DFT results

MgAg2GeO4 in I-4, no. 82 by HSE06 (remark: the crystal is unstable) => energy required to liberate one O2 molecule 0.07 eV per molecule
Ta2VO6 in P42/mnm, species: O2 by r²SCAN => energy required to liberate one O2 molecule 8.85 eV per molecule, first-step weight loss due to O2 release 18.9 %
Pb3ZrTi2O9 in Pmm2 by r2SCAN+U (remark: the crystal is unstable) => energy required to liberate one O2 molecule 4.62 eV per molecule
Ru2Ba3O9 in R-3c, no. 167 by r²SCAN => energy required to liberate one O2 molecule 1.05 eV per molecule, first-step weight loss due to O2 release 1.5 %